DFT results

1. coincidence interface of C54 TiSi2(001) with bcc Ta(110), matched at 6:15 surface cells, rotated by 10.7°, Ta strained by 1.6% and 0.2%, with a the shortest axis and c the longest: DFT-PBEsol (remark: not checked against measurements; an idealized interface; its electronic or magnetic state is unsure) work of cleaving inside the TiSi2, leaving its interfacial layer attached 3.33 J/m²
2. coherent interface of C54 TiSi2(001) with O-terminated α-quartz SiO2(0001), matched at 1:1 surface cells, rotated by 0.1°, SiO2 strained by -2.9% and -3.4%, with a the shortest axis and c the longest: DFT-r2SCAN (remark: not checked against measurements; an idealized interface; the partner is strained, as a thick film wouldn't be; the bare oxygen-rich face may have a lower form) work of cleaving inside the TiSi2, leaving its interfacial layer attached 3.26 J/m²
3. the coincidence interface of C54 TiSi2(001) with two sheets of graphene, matched at 1:4 surface cells, rotated by 0.1°, graphene strained by -2.8% and -3.4%, with a the shortest axis and c the longest: rev-vdW-DF2 (remark: not checked against measurements; an idealized interface; the partner is strained, as a thick film wouldn't be; a lower structure may exist) work of cleaving inside the TiSi2, leaving its interfacial layer attached 3.53 J/m²
4. coherent interface of C54 TiSi2(001) with Al-terminated α-Al2O3(0001), matched at 1:1 surface cells, rotated by 0.1°, Al2O3 strained by 0.4% and -0.2%, with a the shortest axis and c the longest: DFT-r2SCAN (remark: not checked against measurements; an idealized interface; a lower structure may exist; the interface was relaxed in a higher electronic state) work of cleaving inside the TiSi2, leaving its interfacial layer attached 2.36 J/m²
5. coincidence interface of C54 TiSi2(001) with Ti-terminated TiN(111), matched at 7:19 surface cells, rotated by 4.2°, TiN strained by -3.1% and -3.6%, with a the shortest axis and c the longest: DFT-r2SCAN (remark: not checked against measurements; an idealized interface; the partner is strained, as a thick film wouldn't be; the interface was relaxed in a higher electronic state) work of cleaving inside the TiSi2, leaving its interfacial layer attached 2.94 J/m²